First-principles data

compound & symmetry & functional & mean Te–neighbor distance (4 nearest neighbors) [Å] & mean S–neighbor distance (4 nearest neighbors) [Å] \\
\hline
CdHg6SeTe4S2 & Cm & r2SCAN & 2.830 & 2.598 \\